{"formula": "Nb2Ru", "sg": "P-3m1", "case": "at 6 GPa", "xc": "DFT (r2SCAN)", "relative volume change [%]": -2.467}
{"formula": "Zr4CoAg", "sg": "P4/mmm", "xc": "DFT (PBEsol)", "magnetic moment per atom [μ_B/atom]": 0.09}